PET-OMAD-S (machine-learned potential) gives Cu$_{2}$Ru$_{2}$LaC (P4/mmm) a V/N of 14.9 Å3/atom.

r2SCAN+rVV10 predicts that SrTiF6 (R-3m) has an electron effective mass of 4.85 mₑ.